First-principles data

When Cs2NpO2Cl4 [I4/mmm] is calculated with r2SCAN+rVV10 shifted to the HSE06 gap, the long-wavelength limit of the optical refractive index n∞ is 1.68, the clamped-ion dielectric permittivity ε(∞) is 2.81, the n(589 nm) is 1.70, the long-wavelength refractive-index anisotropy is 0.003, the refractive-index anisotropy at 589 nm is 0.015 and the Vd is 39.
When orthorhombic Po₄Ra₃Sr [Cmmm] is calculated with r2SCAN+rVV10 shifted to the HSE06 gap, the long-wavelength limit of the optical refractive index n∞ is 2.47, the clamped-ion dielectric permittivity ε(∞) is 6.09, the n(589 nm) is 2.79, the long-wavelength refractive-index anisotropy is 0.004, the refractive-index anisotropy at 589 nm is 0.010 and the direct optical absorption onset E_onset at 1 μm⁻¹ is 2.33 eV.
When monoclinic yttrium platinum fluoride (YPtF₇) [P2₁/c] is calculated with r2SCAN shifted to the HSE06 gap, the long-wavelength limit of the optical refractive index n∞ is 1.62, the clamped-ion dielectric permittivity ε(∞) is 2.62, the n(589 nm) is 1.64, the long-wavelength refractive-index anisotropy is 0.012, the refractive-index anisotropy at 589 nm is 0.013 and the Vd is 48.
We ran r2SCAN shifted to the HSE06 gap on CaLaO2(O2) [Cm] and found that its long-wavelength limit of the optical refractive index n∞ is 2.01, its clamped-ion dielectric permittivity ε(∞) is 4.03, its n(589 nm) is 2.82, its long-wavelength refractive-index anisotropy is 0.162, its refractive-index anisotropy at 589 nm is 0.245 and its direct optical absorption onset E_onset at 1 μm⁻¹ is 1.96 eV.
We ran r2SCAN+rVV10 shifted to the HSE06 gap on orthorhombic cesium manganese gold sulfide (Cs₂MnAuS₄) [Amm2] and found that its long-wavelength limit of the optical refractive index n∞ is 2.08, its clamped-ion dielectric permittivity ε(∞) is 4.35, its n(589 nm) is 2.26, its long-wavelength refractive-index anisotropy is 0.690, its refractive-index anisotropy at 589 nm is 0.944 and its direct optical absorption onset E_onset at 1 μm⁻¹ is 3.02 eV.
We ran r2SCAN+rVV10 shifted to the HSE06 gap on orthorhombic BrO₂Rb₅ [Cmcm] and found that its long-wavelength limit of the optical refractive index n∞ is 1.75, its clamped-ion dielectric permittivity ε(∞) is 3.07, its n(589 nm) is 1.96, its long-wavelength refractive-index anisotropy is 0.163, its refractive-index anisotropy at 589 nm is 0.428 and its direct optical absorption onset E_onset at 1 μm⁻¹ is 1.87 eV.
We ran r2SCAN shifted to the HSE06 gap on cubic barium gadolinium oxide (BaGd₂O₄) [Fd-3m] and found that its long-wavelength limit of the optical refractive index n∞ is 1.92, its clamped-ion dielectric permittivity ε(∞) is 3.67, its n(589 nm) is 1.95, its Vd is 35, its direct optical absorption onset E_onset at 1 μm⁻¹ is 4.96 eV and its calculated absorption onset relative to the band gap is 0.47 eV.
When RbSrI2Cl [P4/mmm] is calculated with r2SCAN shifted to the HSE06 gap with spin–orbit coupling, the long-wavelength limit of the optical refractive index n∞ is 1.72, the clamped-ion dielectric permittivity ε(∞) is 2.95, the n(589 nm) is 1.76, the long-wavelength refractive-index anisotropy is 0.043, the refractive-index anisotropy at 589 nm is 0.051 and the Vd is 26.
We ran r2SCAN shifted to the HSE06 gap on monoclinic BaF₇SbZn [P2₁/c] and found that its long-wavelength limit of the optical refractive index n∞ is 1.64, its clamped-ion dielectric permittivity ε(∞) is 2.68, its n(589 nm) is 1.66, its long-wavelength refractive-index anisotropy is 0.039, its refractive-index anisotropy at 589 nm is 0.042 and its Vd is 45.
When triclinic C₄H₄O₂N₂ [P-1] is calculated with r2SCAN+rVV10 shifted to the HSE06 gap, the long-wavelength limit of the optical refractive index n∞ is 1.79, the clamped-ion dielectric permittivity ε(∞) is 3.22, the n(589 nm) is 1.85, the long-wavelength refractive-index anisotropy is 0.564, the refractive-index anisotropy at 589 nm is 0.623 and the Vd is 18.
We ran r2SCAN+U shifted to the HSE06 gap on monoclinic rubidium sodium uranium bromide (Rb₂NaUBr₆) [P2₁/c] and found that its long-wavelength limit of the optical refractive index n∞ is 1.74, its clamped-ion dielectric permittivity ε(∞) is 3.04, its n(589 nm) is 1.79, its long-wavelength refractive-index anisotropy is 0.004, its refractive-index anisotropy at 589 nm is 0.004 and its Vd is 18.
We ran r2SCAN+U shifted to the HSE06 gap on trigonal calcium nickel manganese oxide (Ca₂NiMnO₆) [P312] and found that its long-wavelength limit of the optical refractive index n∞ is 2.20, its clamped-ion dielectric permittivity ε(∞) is 4.84, its n(589 nm) is 2.33, its long-wavelength refractive-index anisotropy is 0.289, its refractive-index anisotropy at 589 nm is 0.347 and its Vd is 11.
We ran r2SCAN shifted to the HSE06 gap with spin–orbit coupling on rhombohedral BiO₈RbS₂ [R-3] and found that its long-wavelength limit of the optical refractive index n∞ is 1.75, its clamped-ion dielectric permittivity ε(∞) is 3.05, its n(589 nm) is 1.78, its long-wavelength refractive-index anisotropy is 0.019, its refractive-index anisotropy at 589 nm is 0.021 and its Vd is 30.
When C6H16Ag2Br4N2 [P21/c] is calculated with r2SCAN+rVV10 shifted to the HSE06 gap, the long-wavelength limit of the optical refractive index n∞ is 1.79, the clamped-ion dielectric permittivity ε(∞) is 3.21, the n(589 nm) is 1.83, the long-wavelength refractive-index anisotropy is 0.035, the refractive-index anisotropy at 589 nm is 0.037 and the Vd is 29.
When tetragonal CeClN [P4/nmm] is calculated with r2SCAN shifted to the HSE06 gap, the long-wavelength limit of the optical refractive index n∞ is 2.67, the clamped-ion dielectric permittivity ε(∞) is 7.15, the n(589 nm) is 3.11, the long-wavelength refractive-index anisotropy is 0.207, the refractive-index anisotropy at 589 nm is 0.315 and the direct optical absorption onset E_onset at 1 μm⁻¹ is 2.59 eV.
We ran r2SCAN shifted to the HSE06 gap on tetragonal copper mercury oxide (Cu₂HgO₄) [I4₁/a] and found that its long-wavelength limit of the optical refractive index n∞ is 2.95, its clamped-ion dielectric permittivity ε(∞) is 8.69, its n(589 nm) is 3.40, its long-wavelength refractive-index anisotropy is 0.607, its refractive-index anisotropy at 589 nm is 0.886 and its direct optical absorption onset E_onset at 1 μm⁻¹ is 1.81 eV.
We ran r2SCAN+rVV10 shifted to the HSE06 gap on Th2CCl3 [C2/m] and found that its long-wavelength limit of the optical refractive index n∞ is 2.70, its clamped-ion dielectric permittivity ε(∞) is 7.31, its n(589 nm) is 2.18, its long-wavelength refractive-index anisotropy is 0.141, its refractive-index anisotropy at 589 nm is 1.233 and its direct optical absorption onset E_onset at 1 μm⁻¹ is 0.98 eV.
We ran r2SCAN shifted to the HSE06 gap on AgMn(SeO4)2 [P-1] and found that its long-wavelength limit of the optical refractive index n∞ is 1.91, its clamped-ion dielectric permittivity ε(∞) is 3.65, its n(589 nm) is 1.96, its long-wavelength refractive-index anisotropy is 0.091, its refractive-index anisotropy at 589 nm is 0.106 and its Vd is 27.
When CsTlMo2O8 [P-3m1] is calculated with r2SCAN shifted to the HSE06 gap, the long-wavelength limit of the optical refractive index n∞ is 1.81, the clamped-ion dielectric permittivity ε(∞) is 3.29, the n(589 nm) is 1.85, the long-wavelength refractive-index anisotropy is 0.022, the refractive-index anisotropy at 589 nm is 0.022 and the Vd is 28.
When monoclinic barium vanadium oxide (BaV₃O₈) [P2₁/m] is calculated with r2SCAN+U shifted to the HSE06 gap, the long-wavelength limit of the optical refractive index n∞ is 2.14, the clamped-ion dielectric permittivity ε(∞) is 4.58, the n(589 nm) is 2.23, the long-wavelength refractive-index anisotropy is 0.161, the refractive-index anisotropy at 589 nm is 0.139 and the Vd is 14.
When NpO(PO4) [Pnma] is calculated with r2SCAN shifted to the HSE06 gap, the long-wavelength limit of the optical refractive index n∞ is 1.88, the clamped-ion dielectric permittivity ε(∞) is 3.52, the n(589 nm) is 1.92, the long-wavelength refractive-index anisotropy is 0.204, the refractive-index anisotropy at 589 nm is 0.223 and the Vd is 24.
When monoclinic cerium neptunium hafnium nitride (Ce₂NpHfN₆) [P2₁/c] is calculated with r2SCAN shifted to the HSE06 gap, the long-wavelength limit of the optical refractive index n∞ is 3.28, the clamped-ion dielectric permittivity ε(∞) is 10.8, the n(589 nm) is 4.26, the long-wavelength refractive-index anisotropy is 0.177, the refractive-index anisotropy at 589 nm is 0.291 and the direct optical absorption onset E_onset at 1 μm⁻¹ is 2.10 eV.
When tetragonal Br₂FInMn [P4/mmm] is calculated with r2SCAN+U+rVV10 shifted to the HSE06 gap, the long-wavelength limit of the optical refractive index n∞ is 2.23, the clamped-ion dielectric permittivity ε(∞) is 4.98, the n(589 nm) is 2.43, the long-wavelength refractive-index anisotropy is 0.051, the refractive-index anisotropy at 589 nm is 0.108 and the direct optical absorption onset E_onset at 1 μm⁻¹ is 2.17 eV.
We ran r2SCAN+rVV10 shifted to the HSE06 gap on C14H19NO3S [P-1] and found that its long-wavelength limit of the optical refractive index n∞ is 1.72, its clamped-ion dielectric permittivity ε(∞) is 2.95, its n(589 nm) is 1.75, its long-wavelength refractive-index anisotropy is 0.192, its refractive-index anisotropy at 589 nm is 0.215 and its Vd is 34.
We ran r2SCAN+rVV10 shifted to the HSE06 gap on rhombohedral AgLaSSe [R-3m] and found that its long-wavelength limit of the optical refractive index n∞ is 2.65, its clamped-ion dielectric permittivity ε(∞) is 7.00, its n(589 nm) is 2.89, its long-wavelength refractive-index anisotropy is 0.038, its refractive-index anisotropy at 589 nm is 0.060 and its direct optical absorption onset E_onset at 1 μm⁻¹ is 2.65 eV.